First-principles data

Task: estimate the DD-RSH-CAM result for a B_i center in 3C-SiC.
Answer: closest boron–carbon distance, charge state +2 1.65 Å and closest boron–carbon distance, charge state +1 1.69 Å

Task: estimate the HSE06 result for B on N's site in Si2CN4 (Aea2) (on the 8b site with 1 C neighbours at a mean 1.21 Å).
Answer: closest boron–carbon distance, charge state -1 1.36 Å, off-center displacement of B (charge state -1) 0.17 Å, closest boron–carbon distance, charge state -2 1.38 Å and off-center displacement of B (charge state -2) 0.65 Å

Q: What does DD-RSH-CAM give for a B_C center in diamond (C) (remark: this charge state isn't settled)?
A: The closest boron–carbon distance, charge state +1 is 1.56 Å and the off-center displacement of B (charge state +1) is 0.03 Å.